Crystal & Symmetry & Theory & Result \\
\hline
NaRh$_2$Si$_2$ & No. 139 & PBEsol & phonon-limited resistivity along the most conductive direction at 300 K 14.59 uOhm cm; ratio of the largest to the smallest principal resistivity 1.45; phonon-limited electrical resistivity at 77 K from the Ziman formula 2.53 uOhm cm; temperature coefficient of resistivity (TCR) due to electron-phonon scattering at 300 K 0.39 % per K; electron momentum relaxation time at 300 K (Drude model) 14.1 fs; plasma frequency (PBEsol) 4.33 eV \\
Cs$_2$H(SH) & No. 99 & HSE06 & calculated direct band gap 4.15 eV \\
Na2SnSeCl2 & P4/nmm & r2SCAN+rVV10 & volume 24.6 A^3/atom \\
K2PtHg & Fm-3m & LDA & D$_{calc}$ 7.63 g/cm3; total density of states (TDOS) at E$_F$ 0.05 per eV per atom \\